When Na interstitial at the (0001) I2 stacking fault in CdSe (space group P63mc, no. 186) (net charge +1, measured from its minimum-energy bulk position on whichever side of the polar fault is lower in energy) is calculated with PBEsol on rescaled r²SCAN geometries (VASP) (remark: not checked against measurements; uncertain by about 0.01 eV from the potential step across the fault), the site energy at 2.2 Å from the fault center toward the anion face, next to 4 Cd and 6 Se is 0.264 eV and the site energy at 5.5 Å from the fault center toward the anion face, next to 6 Se and 3 Cd is 0.005 eV.

When the homogeneous gas-phase protolytic reaction between Al(CH3)2(OH) and H2O producing Al(CH3)(OH)2 and CH4 is calculated with transition-state theory with Eckart tunneling on PBE0-D3(BJ)//ωB97X-D3(BJ) (remark: the same calculation in ωB97M-V missed its lab check on rates; overstated, as the saddle lies below the reactants), the log₁₀[k_∞(100 °C)/(cm³ molec⁻¹ s⁻¹)] is -12.0, the log₁₀[k_∞(200 °C)/(cm³ molec⁻¹ s⁻¹)] is -12.3, the log₁₀[k_∞(300 °C)/(cm³ molec⁻¹ s⁻¹)] is -12.4 and the log₁₀[k_∞(400 °C)/(cm³ molec⁻¹ s⁻¹)] is -12.5.

We ran r²SCAN on Mo replacing Si at the C-core Frank partial of vacancy type in SiC (space group P63mc, no. 186) (polytype 4H, Burgers vector b = 1/4[0001], line sense ⟨11-20⟩, fault lying in (0001), best core structure located, defects 12.3 Å apart along the core) (remark: this method missed its lab check in Si) and found that its binding energy to the dislocation in charge state 0 (positive = attractive) is 2.35 eV and its binding energy to the dislocation in charge state +1 (positive = attractive) is 2.25 eV.

We ran r²SCAN on an In atom (bonded to 5 O; 3.91 Å from the defect) at an O vacancy (charge 0; the missing O was bonded to 2 In and 2 Zn; nearest metals Zn at 1.6 Å, Zn at 1.7 Å, In at 2.0 Å, In at 2.3 Å and Ga at 3.3 Å) in amorphous In-Ga-Zn oxide (In:Ga:Zn = 5:1:3) (remark: such values missed their lab check, which had only other elements; a learned potential made the glass; the structure isn't a minimum in HSE06) and found that its ¹¹⁵In quadrupolar coupling constant C_Q is 238 MHz and its quadrupolar asymmetry parameter η_Q is 0.59.

When Zn2SnO4 (P4122) with a 3.12% Ce fraction on the Zn sublattice (7.7×10²⁰ cm⁻³) (ordered array of neutral impurities, 4 nearest-neighbor O, pure host's r2SCAN lattice, spin-orbit coupling neglected) is calculated with LAK on r²SCAN geometries (remark: not checked against measurements; the relaxation didn't fully converge), the E_F relative to the CB edge (undoped host, equal number of excess electrons, jellium countercharge) is 0.947 eV.

When an O atom (neighbours In at 2.03 Å (which has 5 O), In at 2.05 Å (5 O), In at 2.09 Å (6 O)) in amorphous In2O3 (defect-free, quenched sample 5, 1 eV broadening, energy scale calibrated to ZnO's measured peak) is calculated with r²SCAN with a full core hole (remark: such values missed their lab check; a learned potential made the glass), the oxygen K-edge XAS onset (0.25 Mb cross-section threshold) is 531.51 eV, the E_centroid (O K-edge XAS, 528–548 eV) is 538.41 eV, the E_peak (O K-edge XAS, peak 1 of 3) is 533.3 eV, the O K-edge NEXAFS peak energy (2nd peak out of 3) is 536.3 eV and the energy of the 3rd of 3 absorption maxima at the oxygen K edge is 538.6 eV.

When the band of the N-H stretch of hydrogen-bonded NH bonded to two Si (the lower in wavenumber of 2 such; one mode per cell) at the reacting site after the step N-H* + SiCl4 → N-SiCl3* + HCl on β-Si3N4(0001) surface terminated with 6.0 NH2 and 6.0 NH per nm² (supercell cross-section 1.5 nm²) is calculated with r²SCAN+rVV10 (remark: such values missed their lab check in r2SCAN+rVV10; the product may have lower forms; rough for a hydrogen-bonded group), the fundamental frequency in the Morse oscillator model is 2740 cm^-1.

When an indium–beryllium defect pair (In(Ga)–Be(i)) in GaN (charge +2, Cs symmetry, local vibrational mode: the 5th highest of 5, in a phonon gap) is calculated with r²SCAN (remark: its lab check passed, but had no case like this), the harmonic frequency ω is 464 cm^-1.

When a Zn atom (with a share of the trapped electrons; neighbours O at 1.92, 1.98 and 2.10 Å; nearest metal Zn at 2.39 Å; 1.83 Å from the defect) at an O vacancy (charge 0; the missing O was bonded to 1 In and 3 Zn; nearest metals Zn at 1.7 Å, Zn at 1.8 Å, In at 2.2 Å, Zn at 2.7 Å and In at 3.0 Å) in amorphous ternary oxide containing indium and zinc in a mole ratio of 1 to 2 is calculated with r²SCAN (remark: a learned potential made the glass; it may ionize in a larger cell; includes a lasting rearrangement of the glass), the change in atomic-sphere s occupancy Δn_s (same atom, with the defect minus without) is 0.07.

We ran optB88-vdW//rev-vdW-DF2 on the reaction HCHO* → CH2* + O* on Rh(111) precovered with 1.3 hfac per nm² (1.57 nm² cell, hfac: hexafluoroacetylacetonate) (remark: the same calculation in rev-vdW-DF2 missed its lab check on clean surfaces' barriers; the clean surface's cell may differ in width) and found that its transition-state destabilisation relative to the clean surface, both energies referenced to the gas (positive = less stable) is -0.10 eV.

When an S vacancy near the interface of amorphous HfO2 on monolayer MoS2 (1.5 Å into the monolayer MoS2 from interface 1, total charge +2, reaction: H in the S vacancy + H on a nearby anion → the vacancy + H2) is calculated with HSE06+D3(BJ) (remark: one path at one site in one model; the H2 is bound to the site; not checked against measurements), the energy barrier from the initial state to the transition state is 0.32 eV, the E_TS − E_FS is 0.10 eV and the reaction energy (negative = exothermic) is 0.22 eV.

We ran HSE on O interstitial near the amorphous Al2O3/amorphous In3GaZn2O8 interface (2.7 Å into the amorphous In3GaZn2O8 from interface 1, bonded to 1 In + 1 O + 1 Zn at charge +1, bonded to 2 Ga + 1 In at charge -2) (remark: one site in one model; the glass itself may hold the carrier; the defect moves or rebonds away from this site; not converged with the cell's size; its depth differs with its charge; this method missed its lab check; includes rebonding) and found that its configuration coordinate displacement ΔQ for the +1/0 transition is 17.9 amu^½ Å.

When one impact of a neutral 25 eV Ar atom on reconstructed a-SiO2 surface with F (θ = 0°, impact point 0.1 Å from the uppermost Si atom, impact parameter 0.89 Å to an F at +0.8 Å and 0.10 Å to an Si at −0.4 Å relative to the top, T_s = 0 K, depth positive below the highest host atom, negative above) is calculated with r²SCAN molecular dynamics (remark: one trajectory, not a mean; a learned potential made the glass), the distance between the projectile and the closest atom at time 1.2 fs is 3.25 angstrom, the distance between the projectile and the closest atom at time 7.1 fs is 2.63 angstrom, the distance between the projectile and the closest atom at time 13.1 fs is 2.04 angstrom, the distance between the projectile and the closest atom at time 19.5 fs is 1.67 angstrom, the distance between the projectile and the closest atom at time 21 fs is 1.67 angstrom and the distance between the projectile and the closest atom at time 28.3 fs is 1.95 angstrom.

We ran PBEsol on r²SCAN+rVV10 geometries on SrTiO3 in the perovskite structure with 4 Ca and 4 Hf substituting for Sr and Ti, respectively, per 8 f.u. (one special quasirandom structure, stress-free, space group P1, pseudo-cubic axes ordered a ≤ b ≤ c) (remark: this method missed its lab check) and found that its ion-clamped dielectric constant in the a direction is 5.18, its high-frequency relative permittivity ε_∞ in the b direction is 5.11 and its high-frequency relative permittivity parallel to the c axis is 5.11.

When the gas-phase ligand-exchange reaction MoBr4 + SiH(CH3)3 → MoHBr3 + SiBr(CH3)3 is calculated with ωB97X-D3(BJ), the transition-state entropy relative to the separated reactants at 298 K and 1 bar for the triplet pathway is -168.2 J/(mol K) and the change in zero-point energy on going from the free reactants to the triplet transition state is 4.1 kJ/mol.

We ran RPBE on r²SCAN geometries on iron substituting for iridium in IrO2 (space group P42/mnm, no. 136) (remark: not checked against measurements) and found that its heat of solution of iron (references: bulk Fe and bulk Ir) is -1.33 eV.